Simulation summary

| formula | space group | case | method | remark | result |
|---|---|---|---|---|---|
| La₂O₂(O₂) | C2/m | (111̄) surface plane, outermost layer O, subsurface O and La | r²SCAN | - | filled surface states above valence top 0.34 eV; tensile surface stress averaged over directions 1.6 N/m |
| AgGaS₂ (110) | Pna2₁ | outermost layer AgS, subsurface Ag | r²SCAN | - | filled surface states above valence top 0.41 eV; tensile surface stress averaged over directions -0.4 N/m |
| LaC6N9 | Cmcm | (021) surface, ending in N over 2 C, 2 N, N and 2 C | r²SCAN | - | filled surface states above valence top 0.46 eV; tensile surface stress averaged over directions 0.2 N/m |
| Al₄SnO₇ (210) | Pmn2₁ | outermost layer AlO₃, subsurface Al | r²SCAN | - | filled surface states above valence top 0.36 eV; empty surface states below conduction bottom 0.32 eV; tensile surface stress averaged over directions 0.3 N/m |
| BaYCuTe₃ (001) | Cmcm | outermost layer a half layer of BaCuTe, subsurface Te | r2SCAN+rVV10 | - | filled surface states above valence top 0.17 eV; tensile surface stress averaged over directions 0.0 N/m |
| Ba₂Ga₂SiO₇ (100) | P2₁ | outermost layer a half layer of Ba, subsurface O | r²SCAN | - | filled surface states above valence top 0.11 eV; tensile surface stress averaged over directions 0.1 N/m |
| Na₃In(PO₄)₂ (111) | C2/m | outermost layer a half layer of Na, subsurface O | r²SCAN | - | filled surface states above valence top 0.31 eV; empty surface states below conduction bottom 0.15 eV; tensile surface stress averaged over directions 0.7 N/m |
| RuSe2 | Pa-3 | (100) surface, ending in Se over Ru | r²SCAN | - | filled surface states above valence top 0.20 eV; tensile surface stress averaged over directions 0.1 N/m |
| Sr₃Zr₂O₇ (100) | I4/mmm | outermost layer Sr₃Zr₂O₇, subsurface Sr₃Zr₂O₇ | r²SCAN | - | filled surface states above valence top 0.34 eV; empty surface states below conduction bottom 0.18 eV; tensile surface stress averaged over directions 1.0 N/m |
| CaAl₂As₂O₇ (0001) | R32 | outermost layer a half layer of Ca, subsurface 3 O | r²SCAN | - | filled surface states above valence top 0.32 eV; tensile surface stress averaged over directions -2.7 N/m |
| LaTmO3 | Pnma | (001) surface, ending in 2 O over O | r²SCAN | 4f levels left out | filled surface states above valence top 0.26 eV; empty surface states below conduction bottom 0.96 eV; tensile surface stress averaged over directions 2.0 N/m |
| YB₃O₆ (011) | Ibam | outermost layer O, subsurface O and B | r²SCAN | - | filled surface states above valence top 0.56 eV; tensile surface stress averaged over directions 2.3 N/m |
| BiCuOSe | P4/nmm | (101) surface, ending in Se over CuO | r²SCAN | - | filled surface states above valence top 0.46 eV; tensile surface stress averaged over directions -0.1 N/m |
| Na₂S₂O₆·2H₂O (011) | Pnma | outermost layer O, subsurface O and Na | r²SCAN | - | filled surface states above valence top 0.36 eV; tensile surface stress averaged over directions 0.3 N/m |
| high-temperature clinoenstatite (MgSiO₃) | C2/c | (010) surface plane, outermost layer a half layer of O, subsurface Mg | r²SCAN | - | filled surface states above valence top 0.66 eV; empty surface states below conduction bottom 0.21 eV; tensile surface stress averaged over directions 0.7 N/m |
| CaTiF₅ (112̄) | C2/c | outermost layer F, subsurface F and F | r2SCAN+U | - | filled surface states above valence top 0.88 eV; tensile surface stress averaged over directions 0.8 N/m |